Calculated properties

The etch step H2O2(g) → H2O (near the surface, with no covalent bond to it) + O (on the site's own Si and its neighbour Si), with the surface's Si-Si parted (the first reaction of H2O2 near the Si-Si back bond of (*O)(*Si)(*SiH)SiH; O inserted in one of its back bonds) on Si(100)-(2×1), with one H on each dimer atom (1.18 nm² cell) was studied in r2SCAN+rVV10 (remark: this method missed its lab check on barriers; another bond may react more easily), where its activation energy from the adsorbed state equals 0.52 eV, its energy of the transition state relative to the isolated reactants equals 0.15 eV, its energy barrier for the back reaction equals 5.97 eV and its largest cumulative energy rise between any state and a later one on the reaction pathway equals 0.52 eV.
The reaction OctPO3H2 → C8H18O3P* + H* (by O-H scission, opening one of the surface's Si-O bonds; OctPO3H2 = octylphosphonic acid) on amorphous SiO2 with 4.1 OH per nm² (2.90 nm² cell) was studied in ωB97M-V//r2SCAN+rVV10 (remark: r2SCAN+rVV10 missed its lab check on barriers; a lower path may exist; one patch of a glass that a learned potential made; the slab has a lower form), where its activation barrier from the adsorbed state equals 0.67 eV and its apparent barrier (transition state vs. separated reactants) equals -1.12 eV.